Calculated properties

formula & space group & functional & θ$_{D}$ from the mean sound velocity [K] \\
\hline
SrCu$_{2}$ & P6/mmm, hexagonal & LDA & 269.7 \\
Ga5PAs2Sb2 & Imm2 & PET-OMat-S (machine-learned potential) & 297.7 \\
VFeCoSn & F$\bar{4}$3m, cubic & AM05 & 375.4 \\
YCuSe$_{2}$ & C2/m, monoclinic & r2SCAN & 257.6 \\